Calculated properties

| compound | symmetry | case | theory | remark | result | expt. |
|---|---|---|---|---|---|---|
| rock-salt PbSe | - | - | GFN1-xTB (tight binding) | - | bulk modulus K 97 GPa | bulk modulus 54.1 GPa (298 K) |
| La2NP | R-3m, No. 166 | (0001) biaxial strain, ε = +1% | PBE | without LO-TO splitting | highest Γ-point phonon frequency 340 1/cm | - |
| hafnium antimonide HfSb | Pm-3m, No. 221 | cell parameters taken from HfPb | PBEsol | without LO-TO splitting | highest Γ-point phonon frequency 116 1/cm | - |
| MoSe2 | - | sheet, +0.75% biaxial strain in its plane | PET-OMat-S+D3(BJ) (machine-learned potential) | - | strain energy per atom 1.442 meV/atom; average in-plane stress (tensile positive) 0.979 N/m | - |
| B32 AlLi | - | biaxially strained by +1.5% in the (001) plane, cell otherwise fixed | revPBE | - | calculated band gap E_g 0.0 eV | unstrained AlLi (NaTl type, Fd-3m): band gap 0 eV (metallic, no gap) |
| tin silicide Sn3Si5 | P-43m, No. 215 | under uniaxial strain of +1.2% in the [111] direction | PBEsol | - | lowest Γ-point phonon frequency excluding acoustic modes (imaginary reported as negative) 65.57 1/cm | - |
| BaNbAg2Sb4 | P4mm | - | PET-OMAD-S (machine-learned potential) | - | lowest Γ-point phonon frequency excluding acoustic modes (imaginary reported as negative) 38.62 1/cm | - |
| gallium aluminum nitride GaAlN2 | P3m1, No. 156 | under uniaxial strain of +1% in the [1-100] direction | PET-MAD-S 1.6 (machine-learned potential) | - | strain energy per atom 0.963 meV/atom; σ (uniaxial, tension positive) 2.970 GPa | - |
| WMoSe3Te | P3m1 | -3.6% biaxial strain in the (0001) plane | PBE+D3(BJ) | - | strain energy per atom 38.77 meV/atom; mean in-plane stress σ_∥ (positive = tensile) -8.731 GPa | - |
| ScIn2AlO6 | R3 | +2% uniaxial strain along [0001] | PBE | doubtful | harmonic mean of the directional hole effective masses 2.066 m₀ | - |
| h-BN | P63/mmc | +3% uniaxial strain along [1-100] | mBJ | - | calculated band gap E_g 5.2 eV | unstrained BN (hexagonal (h-BN), P63/mmc): band gap 5.8 eV (reflection) |
| laitakarite (Bi4Se3) | - | (0001) biaxial strain, ε = +1.6% | PBE+D3(BJ) | - | a 4.345 Å; c 38.74 Å; ρ 8.439 g cm⁻³; ⟨d_NN⟩ 2.972 Å; shortest Bi nearest-neighbour distance 2.913 Å; longest Bi bond length in the first coordination shell 3.420 Å | unstrained Bi4Se3 (laitakarite type, R-3m): a = 4.27, c = 39.97 Å |
| silver zinc silicide Ag6ZnSi | Pmm2, No. 25 | - | PBE | without LO-TO splitting | highest Γ-point phonon frequency 233 1/cm | - |
| Na2H2AsCl | Pm, No. 6 | - | PET-OMat-S (machine-learned potential) | - | lowest Γ-point phonon frequency excluding acoustic modes (imaginary reported as negative) -1971 1/cm | - |
| strontium calcium manganese oxide SrCaMn4O8 | Immm, No. 71 | - | PBE+U | - | a 3.826 Å; b-axis lattice constant 8.537 Å; c 11.63 Å | - |
| Nb2TiVO8 | C2/m | +3% shear strain between [010] and [001] | PBE | - | DOS within ~0.4 eV of E_F 0.478 states/eV per atom; spin polarization near the Fermi level 56.53 %; largest atomic spin magnetic moment 1.793 μ_B; strain energy per atom 3.003 meV/atom; shear stress component 2.843 GPa | - |